First-principles data

Q: What does AM05 give for Hf$_2$Si$_6$Ta (C222)?
A: The N(E) within ~0.2 eV of E$_F$ is 0.263 states/eV per atom.

Q: What does MACE-MPA-0 (machine-learned potential) give for CuTi (Pmma)?
A: The polycrystalline shear modulus in the Voigt-Reuss-Hill approximation is 29.76 GPa, the Young's modulus (Voigt–Reuss–Hill average) is 82.49 GPa, the Voigt-Reuss-Hill Poisson ratio ν$_{VRH}$ is 0.386, the polycrystalline longitudinal sound velocity is 4.997 km s⁻¹, the S-wave velocity of the polycrystalline material is 2.153 km s⁻¹ and the Debye characteristic temperature from elastic data is 297.6 K.
As measured, Cu0.5Ti0.5 (alloy, amorphous) has a Debye temperature of 326 K (calorimetric, melt-spun ribbon, from low-temperature T^3 term, pulse calorimetry). As measured, CuTi (amorphous) has a Young's modulus of 96.7 GPa (293 K) and a Poisson's ratio of 0.36 (293 K).

Task: estimate the r2SCAN meta-GGA result for monoclinic zinc molybdate (under uniaxial strain of +3% in the [001] direction, other dimensions fixed).
Answer: wavenumber of the lowest-lying optical phonon at the Brillouin zone centre (negative if imaginary) 71.63 cm-1

Task: estimate the HSE06 hybrid DFT result for CK$_2$N$_4$Na$_2$Si (Cm).
Answer: computed band gap 2.19 eV